With r²SCAN+rVV10, we obtain for a free-standing (001) slab of polar orthorhombic (Pca21) HfO2 with 12 cation layers (polar axis along c, clean surfaces, labeled by the as-cut polarization) (remark: not checked against measurements; the film left that phase as it relaxed, and what it became depends on the search; the phase may yet survive in DFT; a lower form may have been missed; the k-mesh can miss a band edge) an IP of the P+ surface of 7.47 eV, an ionization potential (IP) of the negative polar face of 7.46 eV, an electron affinity (positive polarization face) of 3.26 eV, an electron affinity (EA) on the face with negative polarisation charge of 3.25 eV and a computed energy gap (counting any surface states) of 4.21 eV.

With one-shot HSE06 on r²SCAN+rVV10 orbitals and geometries, we obtain for a substrate-free ZrO2 film 6 cation layers thick, cut parallel to the (-111) plane of the monoclinic P21/c crystal (before adsorption) (remark: this method missed its lab check; the k-mesh can miss a band edge) an ionisation energy I from bulk Ev (mean of top and bottom faces) of 7.89 eV.

Calculations on a freestanding Ga2O3 membrane with (-201) faces and 4 cation layers, taken from the β polymorph (C2/m) (pristine surface, indexed using lattice parameters 12.2, 3.0 and 5.8 Å) with one-shot HSE06 on r²SCAN+rVV10 orbitals and geometries (remark: not checked against measurements; the film left that phase as it relaxed, and what it became depends on the search; the k-mesh can miss a band edge) yield a mean ionization potential (IP) of the top and bottom surfaces of 8.85 eV, an electron affinity χ (two-surface average) of 4.50 eV and a computed energy gap (counting any surface states) of 4.35 eV.

With HSE06 on r²SCAN+rVV10 geometries, we obtain for a free-standing (001) slab of polar orthorhombic (Pca21) Hf0.5Zr0.5O2 with 6 cation layers (polar axis along c, alternating Hf/Zr layers, 2 OH⁻ added to the positive face and 2 H⁺ to the negative face per 1×2 cell (53 Å²)) (remark: this method missed its lab check; sensitive to the arrangement of H; the k-mesh can miss a band edge) an IP (bulk VBM, P⁺ surface) of 7.53 eV and an IE from the bulk valence band edge (P⁻ face) of 6.47 eV.

Calculations on a freestanding (100)-oriented rutile SnO2 (P42/mnm) film 6 cation layers thick (1 adsorbed NH3 per face in a 2×1 cell (30 Å²)) with r²SCAN+rVV10 (remark: the same calculation in HSE06 missed its lab check; sensitive to the arrangement of H; the k-mesh can miss a band edge) yield an ionisation energy I from bulk Ev (mean of top and bottom faces) of 6.29 eV.

With r²SCAN+rVV10, we obtain for a free-standing (11-20) film of 6 cation layers cut from α (corundum, R-3c) Al2O3 (indexed on a 4.8 × 4.8 × 13.0 Å cell, with 1 H2O taken up on each face per 36 Å² cell) (remark: the same calculation in HSE06 missed its lab check; sensitive to the arrangement of H; the k-mesh can miss a band edge) an ionisation energy I from bulk Ev (mean of top and bottom faces) of 7.01 eV.

Calculations on a free-standing (11-20) film of 10 cation layers cut from wurtzite (P63mc) ZnO (with 1 × (O replaced by NH) on each face per 29 Å² cell) with one-shot HSE06 on r²SCAN+rVV10 orbitals and geometries (remark: not checked against measurements; sensitive to the arrangement of H; the k-mesh can miss a band edge) yield a mean ionization potential (IP) of the top and bottom surfaces of 6.29 eV, an electron affinity χ (two-surface average) of 3.65 eV and a computed energy gap (counting any surface states) of 2.64 eV.

Calculations on anatase TiO2 (101) (bulk I41/amd, free-standing slab, 4 cation layers) (lattice relaxed parallel to the surface, original as-cut areas, both faces bare) with r²SCAN+rVV10 (remark: the same calculation in HSE06 missed its lab check; the k-mesh can miss a band edge) yield an ionisation energy I from bulk Ev (mean of top and bottom faces) of 7.69 eV.

With one-shot HSE06 on r²SCAN+rVV10 orbitals and geometries, we obtain for a cubic MgO (100) slab model (rock salt, Fm-3m, 8 cation layers, no substrate) (5 adsorbed H2O per face in a 2×2 cell (35 Å²)) (remark: not checked against measurements; some molecules are loosely bound and turn easily; sensitive to the arrangement of H; the k-mesh can miss a band edge) a mean ionization potential (IP) of the top and bottom surfaces of 5.37 eV, an electron affinity χ (two-surface average) of 0.65 eV and a computed energy gap (counting any surface states) of 4.72 eV.

With r²SCAN+rVV10, we obtain for an unsupported (100) thin film of fluorite-structured CeO2 (Fm-3m) with 6 cation layers (H2O uptake: 2 per 29 Å² per face) (remark: the same calculation in HSE06 missed its lab check; sensitive to the arrangement of H; the k-mesh can miss a band edge) an ionisation energy I from bulk Ev (mean of top and bottom faces) of 6.29 eV.

With r²SCAN+rVV10, we obtain for a free-standing (01-11) film of 6 cation layers cut from hexagonal (P-3m1) La2O3 (indices based on a 3.9 × 3.9 × 6.1 Å unit cell, 2×1 supercell, coverage of 3 HCl per 55 Å² on each side) (remark: the same calculation in HSE06 missed its lab check; sensitive to the arrangement of H; the k-mesh can miss a band edge) an ionization energy (IE) from the bulk VBM to the higher of the two faces' vacuum levels of 7.51 eV and an IP (bulk VBM, lower-vacuum-level side) of 7.47 eV.

With r²SCAN+rVV10, we obtain for a substrate-free ZrO2 film 6 cation layers thick, cut parallel to the (-111) plane of the monoclinic P21/c crystal (bare, doped with 1 Si for Zr per 44 Å² cell, dopants in the middle layers) (remark: not checked against measurements; the k-mesh can miss a band edge) an IP (surface with the higher vacuum level) of 6.89 eV, an ionization energy of the surface with the lower vacuum level of 6.44 eV, an electron affinity Eea of the termination with the higher vacuum energy of 3.26 eV, an electron affinity (EA) on the lower-vacuum-level side of 2.81 eV and a computed energy gap (counting any surface states) of 3.63 eV.